| formula | case | theory | remark | core-electron binding energy shift ΔCEBE of O 1s from the O mean in the defect-free film [eV] |
|---|---|---|---|---|
| a-InGaZnO4 (cooling rate 270 K/ps) | O atom (of a hydroxyl; neighbours Zn at 1.95 Å (which has 4 O), Zn at 2.24 Å (5 O), In at 2.25 Å (6 O); H at 0.967 Å; 0.97 Å from the defect) at interstitial H (charge -1; as a hydroxyl; nearest metals Zn at 2.4 Å, Zn at 2.4 Å, In at 2.5 Å, Ga at 2.6 Å and In at 2.6 Å) | HSE06 ΔSCF on r2SCAN geometries | a learned potential made the glass; metals trap two of the electrons, and in HSE06 such forms are almost never as stable as charge +1; without the cell's charged background, about 0.2 eV higher per unit of positive charge | 0.97 |